Q: What does B2GP-PLYP-D3(BJ)//ωB97X-D3(BJ) give for OH⁻ formation by electron attachment to gas-phase HOI with loss of a neutral iodine atom (remark: not checked against measurements)?
A: The thermodynamic threshold (T = 0 K) is 0.18 eV.

Q: What does B2GP-PLYP-D3(BJ)//ωB97X-D3(BJ) give for the gas-phase dissociative electron attachment e⁻ + InH2Ph → InH2⁻ + Ph (remark: not checked against measurements)?
A: The thermodynamic threshold (T = 0 K) is 1.96 eV.

Q: What does CCSD(T)//ωB97X-D3(BJ) give for dissociative ionization of gaseous MnOF into MnF + O⁺ + 2 e⁻ by electron impact (remark: not checked against measurements)?
A: The thermodynamic threshold (T = 0 K) is 17.46 eV.

Task: estimate the PBE0-D3(BJ)//ωB97X-D3(BJ) result for F-atom loss on electron ionization of gaseous TeOF (products: TeO⁺ + F + 2 e⁻) (remark: not checked against measurements).
Answer: thermodynamic threshold (T = 0 K) 13.04 eV

Q: What does ωB97M-V//ωB97X-D3(BJ) give for MoCl2⁻ formation by electron attachment to gas-phase MoHCl2 with loss of a neutral hydrogen atom (remark: not checked against measurements)?
A: The thermodynamic threshold (T = 0 K) is 0.11 eV.

Task: estimate the r2SCAN-D4//ωB97X-D3(BJ) result for the gas-phase dissociative ionization e⁻ + MoO2MeCl → MoO2Me + Cl⁺ + 2 e⁻ (remark: not checked against measurements).
Answer: thermodynamic threshold (T = 0 K) 17.66 eV

Task: estimate the B2GP-PLYP-D3(BJ)//ωB97X-D3(BJ) result for the gas-phase ion-pair formation e⁻ + Zn(CH2tBu)Cl → ZnCl⁻ + CH2tBu⁺ (rearranged) + e⁻ (remark: not checked against measurements).
Answer: thermodynamic threshold (T = 0 K) 7.42 eV

Q: What does r2SCAN-D4//ωB97X-D3(BJ) give for the gas-phase dissociative ionization e⁻ + GaHEt → GaH + C2H5⁺ + 2 e⁻ (remark: not checked against measurements)?
A: The thermodynamic threshold (T = 0 K) is 9.58 eV.